First-principles data

[hybrid DFT (HSE06)] FeZrBr₆ (space group No. 15): calculated lowest direct bandgap = 3.11 eV